Calculated properties

compound, system, functional, remark, result
"α-cristobalite SiO2(101) with 4.9 F per nm², after adsorbing 3.7 HF per nm²", 1.63 nm² cell, r2SCAN+rVV10, "a rebuilt layer, which a real surface needn't reach; from a provisional projection", mean ICOHP of the intact back bonds to O before the modification (lifted surface Si bonded to 1 F of the added atoms) -9.05 eV; mean ICOHP of the intact back bonds to O after the modification (lifted surface Si bonded to 1 F of the added atoms) -9.12 eV
"rearranged, initially bare monoclinic HfO2(001) surface at an adsorbed HF coverage of 0.9 nm⁻²", cell area 1.05 nm², r2SCAN+rVV10, from a provisional projection, mean ICOHP of the intact back bonds to O before the modification (surface Hf bonded to 1 F of the added atoms) -5.57 eV; mean ICOHP of the intact back bonds to O after the modification (surface Hf bonded to 1 F of the added atoms) -4.76 eV